Q: What does DFT-PBEsol give for the (001) surface of Ga2Al2GeO8 (space group C2/m) (7.6 Å film)?
A: The computed energy band gap is 1.33 eV.

Task: estimate the DFT (LDA) result for a bismuth dopant on a tin site (site 1 of 2) in Sn2Pb3Ge5 (space group R3m) (12.5% Bi-doped).
Answer: electronic density of states near the Fermi level (within about 0.4 eV) 0.122 states/eV per atom

Task: estimate the DFT (r2SCAN) result for a (100) slab of La3Sn7 (space group Cmmm) (film 6.8 angstroms in thickness).
Answer: electron work function 3.79 eV

Task: estimate the DFT-PBEsol result for a (11-20) slab of WC-type niobium nitride (space group P-6m2) (film 10.3 angstroms in thickness).
Answer: mean NN distance 2.154 Å, slab thickness between the outermost nuclei 8.618 Å and minimum interatomic distance 2.046 Å

Q: What does DFT-PBEsol give for a hafnium dopant on a tantalum site (site 2 of 2) in TiTa2NbC4 (space group P2/m) (25% Hf-doped)?
A: The electronic density of states near the Fermi level (within about 0.4 eV) is 0.320 states/eV per atom.

Task: estimate the DFT (LDA) result for a (110)-oriented film of gallium antimonide (GaSb) (approx. thickness 9 Å, P instead of the outermost Sb).
Answer: electron affinity (EA) 4.83 eV

Task: estimate the DFT-PBEsol result for In substituting for Si (site 2 of 2) in HfZrSi2O8 (space group I-4m2) (1 in 6).
Answer: a-axis length 6.631 Å, cell length c 6.175 Å, ⟨dNN⟩ (dopant site, 4-fold coordination) 1.945 Å and relative change in mean atomic volume 3.888 %

Q: What does optB88-vdW give for Pt substituting for Ru (site 4 of 7) in Ru5Rh (space group Pmm2) (5% Pt)?
A: The electronic density of states near the Fermi level (within about 0.4 eV) is 0.958 states/eV per atom.

Task: estimate the PET-OMat-S (machine-learned potential) result for Li2FeNiO4 (space group I-4m2).
Answer: single-crystal elastic constant C44 87.11 GPa, Poisson's ratio νH in the Hill approximation 0.247, polycrystalline longitudinal sound velocity 6.885 km/s, shear sound speed (polycrystalline) 3.989 km/s and Debye characteristic temperature from elastic data 635.6 K

Q: What does DFT (LDA) give for a nanosheet of SnGeSeTe (space group Pm) (number of layers: 1)?
A: The harmonic mean of the directional hole effective masses is 0.145 mₑ.

Q: What does DFT (LDA) give for a (110) slab of L10 FeNi (film 8.7 angstroms in thickness)?
A: The electronic density of states near the Fermi level (within about 0.2 eV) is 1.010 states/eV per atom, the degree of spin polarisation around EF is -46.65 % and the maximum site-projected spin moment is 2.839 Bohr magnetons.

Task: estimate the DFT-PBE result for a neutral sulfur vacancy (next to 2 Hf and 1 Zr) in a sheet of Hf2ZrS6 (periodic cell with 27 atoms).
Answer: out-of-plane distance between the outermost atoms 3.049 Å, mean radial displacement of the defect's first coordination shell (positive outward) 0.334 Å and displacement d_max of the most displaced host atom 0.341 Å

Task: estimate the PET-OMat-S (machine-learned potential) result for AuFeTe2 (space group P-3m1).
Answer: V/N 21.2 Å3/atom

Task: estimate the DFT (r2SCAN) result for a germanium dopant on an aluminum site (site 1 of 3) in YAl3O6 (space group R3) (16.7% Ge-doped).
Answer: a-axis length 5.041 Å, cell length c 13.96 Å, ⟨dNN⟩ (dopant site, 6-fold coordination) 2.172 Å and relative change in mean atomic volume 6.883 %

Q: What does DFT-PBE give for ordered GaAs0.25P0.75 (space group P-43m) (remark: doubtful)?
A: The static dielectric constant is 13.9.

Task: estimate the DFT-PBE result for Li2TaNbO6 (space group C2) (remark: doubtful).
Answer: conduction-band effective mass 4.06 mₑ

Q: What does optB86b-vdW give for a neutral oxygen vacancy (site 4 of 4) in CdSn5O6 (space group Pmm2) (relative to the pure elements, supercell of 24 atoms) (remark: doubtful: it includes the strain energy of another functional's geometry)?
A: The formation enthalpy is 3.30 eV.

Task: estimate the vdW-DF-C09 result for ZrRuV (space group P-62m).
Answer: computed energy band gap 0.00 eV

Q: What does DFT-PBE give for neutral mercury on the zinc site in Hg2ZnTe3 (space group C2) (biaxially strained by -2% in the (100) plane (ordered-cell indices), supercell of 24 atoms, chemical potentials of the pure elements) (remark: doubtful: it includes the strain energy of another functional's geometry)?
A: The formation enthalpy is 0.69 eV.

Task: estimate the DFT-PBE result for C substituting for B (next to 1 As and 5 B) in B6As (space group R-3m) (4.17% C).
Answer: a-axis length 6.128 Å, cell length c 11.97 Å, ⟨dNN⟩ (dopant site, 6-fold coordination) 1.793 Å and relative change in mean atomic volume -0.463 %

Task: estimate the DFT-PBEsol result for an antimony dopant on a tin site in SnGe4C (space group P3m1) (sublattice concentration 1/4).
Answer: substitution energy 0.15 eV

Q: What does DFT (LDA) give for LiOsO3 (space group R-3c)?
A: The electronic density of states near the Fermi level (within about 0.4 eV) is 0.565 states/eV per atom.

Q: What does DFT-PBEsol give for a (110) slab of ordered W0.5Mo0.5Si2 (space group Cmme) (film 7.8 angstroms in thickness)?
A: The γ_surf is 2.80 J/m².

Q: What does DFT-PBE give for a (001) slab of W2MoSi6 (space group Immm) (film 19.4 angstroms in thickness)?
A: The mean NN distance is 2.591 Å, the slab thickness between the outermost nuclei is 17.67 Å and the minimum interatomic distance is 2.529 Å.